At the PBEsol+DMFT level, NiSiO3 [R3c] shows a highest long-lived on-site d-electron moment in the paramagnetic (PM) phase of 1.872 μB and a max. instantaneous d moment of 1.906 μB.
According to PBEsol+DMFT, W3VSi2C6 [P3m1] has a highest long-lived on-site d-electron moment in the paramagnetic (PM) phase of 0.204 μB, a max. instantaneous d moment of 1.714 μB and a mass enhancement m*/m of 1.071.
According to PBEsol+DMFT, TaNiCu4 [F-43m] has a highest long-lived on-site d-electron moment in the paramagnetic (PM) phase of 0.066 μB, a max. instantaneous d moment of 1.021 μB and a mass enhancement m*/m of 1.086.
At the PBEsol+DMFT level, CrRh3 [Pm-3m] shows a highest long-lived on-site d-electron moment in the paramagnetic (PM) phase of 1.959 μB, a max. instantaneous d moment of 2.814 μB and a mass enhancement m*/m of 2.859.
According to PBEsol+DMFT, ZrNb2C2 [Immm] has a highest long-lived on-site d-electron moment in the paramagnetic (PM) phase of 0.036 μB, a max. instantaneous d moment of 1.675 μB and a mass enhancement m*/m of 1.058.
According to PBEsol+DMFT, marcasite-type RuAs2 [Pnnm] (+2% uniaxial strain along [001]) has a highest long-lived on-site d-electron moment in the paramagnetic (PM) phase of 0.069 μB and a max. instantaneous d moment of 1.427 μB.
At the PBEsol+DMFT level, MgMn2O3 [C2/m] shows a highest long-lived on-site d-electron moment in the paramagnetic (PM) phase of 4.832 μB and a max. instantaneous d moment of 4.848 μB.
According to PBEsol+DMFT, Ni7Ge [Fm-3m] has a highest long-lived on-site d-electron moment in the paramagnetic (PM) phase of 0.284 μB, a max. instantaneous d moment of 1.044 μB and a mass enhancement m*/m of 1.949.
At the PBEsol+DMFT level, W3TiN4 [Pm] shows a highest long-lived on-site d-electron moment in the paramagnetic (PM) phase of 0.000 μB, a max. instantaneous d moment of 1.400 μB and a mass enhancement m*/m of 1.008.
At the PBEsol+DMFT level, V5Pd [Cmmm] shows a highest long-lived on-site d-electron moment in the paramagnetic (PM) phase of 0.358 μB, a max. instantaneous d moment of 1.989 μB and a mass enhancement m*/m of 1.307.
At the PBEsol+DMFT level, MgRuO4 [Pnc2] (+0.8% biaxial strain in the (001) plane) shows a highest long-lived on-site d-electron moment in the paramagnetic (PM) phase of 0.585 μB, a max. instantaneous d moment of 1.785 μB and a mass enhancement m*/m of 1.445.
At the PBEsol+DMFT level, D022 NbAl3 shows a highest long-lived on-site d-electron moment in the paramagnetic (PM) phase of 0.051 μB, a max. instantaneous d moment of 1.700 μB and a mass enhancement m*/m of 1.087.
At the PBEsol+DMFT level, Ti2Ga [Immm] shows a highest long-lived on-site d-electron moment in the paramagnetic (PM) phase of 0.128 μB, a max. instantaneous d moment of 1.652 μB and a mass enhancement m*/m of 1.182.
At the PBEsol+DMFT level, Cr2AlGaS6 [Cm] shows a highest long-lived on-site d-electron moment in the paramagnetic (PM) phase of 3.126 μB and a max. instantaneous d moment of 3.331 μB.
According to PBEsol+DMFT, TiTaC [P21/m] has a highest long-lived on-site d-electron moment in the paramagnetic (PM) phase of 0.129 μB, a max. instantaneous d moment of 1.546 μB and a mass enhancement m*/m of 1.085.
According to PBEsol+DMFT, FeAu3 [Pmmn] (on the lattice of TaAu3) has a highest long-lived on-site d-electron moment in the paramagnetic (PM) phase of 2.850 μB and a max. instantaneous d moment of 2.923 μB.